Computed values

MnP₂O₇ in Cmcm, #63 by r2SCAN+U → maximum local magnetic moment 2.53 μB, saturation magnetisation μ_0M_s 0.00 T, energy gain of the FM state over the most stable alternative spin configuration -8 meV per magnetic atom
TlCa₅Co₂(SeO₃)₈ in P2/c, #13 by r2SCAN+U (remark: the magnetic order is undecided) → maximum local magnetic moment 2.51 μB, saturation magnetisation μ_0M_s 0.12 T, energy gain of the FM state over the most stable alternative spin configuration 0.0 meV per magnetic atom